Calculated properties

We ran DFT (PBE) on the (11-20) surface of TiSiC2 (R3m) (8.0 Å film) and found that its computed minimum direct energy gap is 0.819 eV.